C26H22N4O10Zn2 (P-1) by r²SCAN+rVV10 => formation energy -0.4 eV per atom
Sb3AsS6 (Cmc21) by r²SCAN+rVV10 => formation energy -0.2 eV per atom
Ca2ScAu4Ga3 (P-4m2) by DFT (r2SCAN) => formation energy -0.7 eV per atom
F6K2MgNi (P4/mmm, tetragonal) by r²SCAN+U => formation energy -3.1 eV per atom
CaYS2 (R-3m) by DFT (r2SCAN) => formation energy -2.3 eV per atom
CaCePt4 (F-43m) by DFT (r2SCAN) => formation energy -1.1 eV per atom
RhSnTcTi (F-43m, cubic) by DFT (r2SCAN) => formation energy -0.6 eV per atom
Ca4NS (P2/m) by r²SCAN+rVV10 => formation energy -1.2 eV per atom
Al2Au6Zn (Fmmm, orthorhombic) by DFT (r2SCAN) => formation energy -0.2 eV per atom
Ni2PdSe4 (P-1, triclinic) by DFT (r2SCAN) => formation energy -0.3 eV per atom
Ca4S5Sn (I4, tetragonal) by DFT (r2SCAN) => formation energy -2.0 eV per atom
BaCuCmS3 (Cmcm, orthorhombic) by DFT (r2SCAN) => formation energy -1.9 eV per atom
ErIr2Si2 (I4/mmm, tetragonal) by DFT (r2SCAN) => formation energy -1.2 eV per atom
Ag3CuS2 (I41/amd, tetragonal) by DFT (r2SCAN) => formation energy -0.1 eV per atom
La6Ti3O5Se9 (C2/m) by DFT (r2SCAN) => formation energy -2.6 eV per atom
C15H15Hf (P63/m, hexagonal) by r²SCAN+rVV10 => formation energy 0.0 eV per atom
Ba3Br2O8Te3 (Pnma, orthorhombic) by DFT (r2SCAN) => formation energy -2.0 eV per atom
Ga2MgRh3 (P4/mmm, tetragonal) by DFT (r2SCAN) => formation energy -0.7 eV per atom
Rb2Se4TmY (P2/m, monoclinic) by r²SCAN+rVV10 => formation energy -2.0 eV per atom
Cu2CoBr5 (Cm) by r²SCAN+U+rVV10 => formation energy -0.4 eV per atom
Rh4Y3Zn4 (Immm, orthorhombic) by DFT (r2SCAN) => formation energy -0.6 eV per atom
Rb2NaPuCl6 (P21/c) by r²SCAN+U => formation energy -2.3 eV per atom
CrMn3Te8 (R-3m, rhombohedral) by r²SCAN+rVV10 => formation energy -0.4 eV per atom
CCoLi2O7S (P21/m, monoclinic) by r²SCAN+U => formation energy -1.8 eV per atom
AsLaRh2Sn (P4/nmm, tetragonal) by DFT (r2SCAN) => formation energy -0.9 eV per atom
Al3FeGe2Sc3 (P-62m, hexagonal) by DFT (r2SCAN) => formation energy -0.7 eV per atom
Cs5Ce2Cl12 (C2/m) by r²SCAN+U => formation energy -2.3 eV per atom
InNTiY2 (P4/mmm, tetragonal) by DFT (r2SCAN) => formation energy -1.1 eV per atom
ZnGeF4 (C2/c) by r²SCAN+rVV10 => formation energy -2.3 eV per atom
FeGeNU (P4/nmm, tetragonal) by DFT (r2SCAN) => formation energy -0.8 eV per atom
CuV2O6 (C2/c) by r²SCAN+U => formation energy -2.0 eV per atom
Ba2MnBr6 (P21/c) by r²SCAN+U+rVV10 => formation energy -2.1 eV per atom